First-principles data

When a 6-atom Pt cluster on β-Si3N4(10-10) with 4.5 NH2 and 4.5 NH per nm² (lowest form found, unreacted with the surface) is calculated with rev-vdW-DF2 (remark: the same calculation in r2SCAN+rVV10 missed its lab check; an atom lies within the surface; may include a change of the surface itself; a lower flat form between the capping groups may have been missed; rests on an intact structure that is metastable against reacting with the surface; the flat form isn't level), the energy to detach one atom as an isolated adatom is 2.03 eV.